Within DFT-LDA, a neutral Al vacancy in hexagonal Ti<sub>2</sub>Al [P-62m, #189] (36-atom cell, Al-rich) (remark: doubtful: it includes the strain energy of another functional's geometry) is found to have a formation energy of 3.58 eV.